* isolated Cu adatom on Cu(100) with in-surface Ti at a concentration of 1/4 ML: transition-state theory on PBEsol (remark: not checked against measurements; the added element's arrangement is assumed; the prefactor is assumed, and may be tenfold off) adatom-surface atom exchange rate per path at 25 °C 7.1e+07 s⁻¹, adatom-surface atom exchange rate per path at 100 °C 6.7e+08 s⁻¹, adatom-surface atom exchange rate per path at 250 °C 8.7e+09 s⁻¹, adatom-surface atom exchange rate per path at 400 °C 3.6e+10 s⁻¹
* isolated Co adatom on Co(0001) with in-surface In at a concentration of 1/4 ML: transition-state theory on RPBE (remark: not checked against measurements; the adatom is metastable, as it's lower once it enters or rearranges the surface; the added element's arrangement is assumed; the prefactor is assumed, and may be tenfold off) adatom-surface atom exchange rate per path at 25 °C 6.1e-11 s⁻¹, adatom-surface atom exchange rate per path at 100 °C 2.3e-06 s⁻¹, adatom-surface atom exchange rate per path at 250 °C 0.38 s⁻¹, adatom-surface atom exchange rate per path at 400 °C 300 s⁻¹
* single Cu adatom on the W_0.75Ga_0.25 top layer of W(110): transition-state theory on PBEsol with r2SCAN+rVV10's prefactor (remark: not checked against measurements; the added element's arrangement is assumed; the prefactor is assumed, and may be tenfold off) adatom-surface atom exchange rate per path at 25 °C 0.022 s⁻¹, adatom-surface atom exchange rate per path at 100 °C 13 s⁻¹, adatom-surface atom exchange rate per path at 250 °C 19000 s⁻¹, adatom-surface atom exchange rate per path at 400 °C 1.1e+06 s⁻¹
* Mo adatom on Ag(2 ML)/Mo(110), pseudomorphic: transition-state theory on PBEsol with r2SCAN+rVV10's prefactor (remark: not checked against measurements; the added element's arrangement is assumed; the prefactor is assumed, and may be tenfold off) adatom-surface atom exchange rate per path at 25 °C 0.022 s⁻¹, adatom-surface atom exchange rate per path at 100 °C 14 s⁻¹, adatom-surface atom exchange rate per path at 250 °C 23000 s⁻¹, adatom-surface atom exchange rate per path at 400 °C 1.4e+06 s⁻¹
* isolated Ru adatom on Ru(0001) with in-surface Ag at a concentration of 1/4 ML: transition-state theory on RPBE with PBEsol's prefactor (remark: not checked against measurements; the added element's arrangement is assumed; the prefactor is assumed, and may be tenfold off) adatom-surface atom exchange rate per path at 25 °C 5e-17 s⁻¹, adatom-surface atom exchange rate per path at 100 °C 3.4e-11 s⁻¹, adatom-surface atom exchange rate per path at 250 °C 0.00015 s⁻¹, adatom-surface atom exchange rate per path at 400 °C 0.73 s⁻¹
* isolated W adatom on Rh(100): transition-state theory on RPBE with r2SCAN+rVV10's prefactor (remark: the same calculation in r2SCAN+rVV10 missed its lab check on barriers; the adatom is metastable, as it's lower once it enters or rearranges the surface; the prefactor is assumed, and may be tenfold off) adatom-surface atom exchange rate per path at 25 °C 16 s⁻¹, adatom-surface atom exchange rate per path at 100 °C 2800 s⁻¹, adatom-surface atom exchange rate per path at 250 °C 1e+06 s⁻¹, adatom-surface atom exchange rate per path at 400 °C 2.6e+07 s⁻¹
* single Co adatom on the Ta_0.75Al_0.25 top layer of Ta(110): transition-state theory on r2SCAN+rVV10 (remark: not checked against measurements; the added element's arrangement is assumed; the prefactor is assumed, and may be tenfold off) adatom-surface atom exchange rate per path at 25 °C 9e-08 s⁻¹, adatom-surface atom exchange rate per path at 100 °C 0.00087 s⁻¹, adatom-surface atom exchange rate per path at 250 °C 30 s⁻¹, adatom-surface atom exchange rate per path at 400 °C 9900 s⁻¹